DFT results

* hydroxylated α-cristobalite SiO₂(101) with 4.9 single silanols per nm², reaction O-SiHCl2* + NH3 → O-SiHCl(NH2)* + HCl (co-reactant's ligand exchange; following O-H* + SiHCl3 → O-SiHCl2* + HCl; the grafted Si is bonded to one O of the surface), 1.63 nm² supercell: HSE06-D3(BJ)//r2SCAN+rVV10 (remark: r2SCAN+rVV10 missed its lab check on barriers) ΔE‡ (from the adsorbed state) 0.48 eV, transition-state energy relative to the separated reactants -0.24 eV, reverse barrier (from the adsorbed state) 0.36 eV, overall energy barrier including desorption (largest rise from any state to a later one) 0.91 eV
* Si(100)-(2×1):Cl with one Cl per dimer atom, etch step (*Si)2(*SiCl)SiCl + H2O(g) → (*Si)2(*SiCl)Si(OH) + HCl(g) (H2O replacing Cl), cell area 1.18 nm²: HSE06-D3(BJ)//r2SCAN+rVV10 with a CCSD(T) cluster correction (remark: r2SCAN+rVV10 missed its lab check on barriers) barrier height ΔE‡ above the adsorbed pre-reaction complex 0.93 eV, transition-state energy relative to the separated reactants 0.64 eV, backward barrier from the surface-bound products 0.41 eV, overall energy barrier (largest increase from any state to a subsequent one, including desorption) 0.93 eV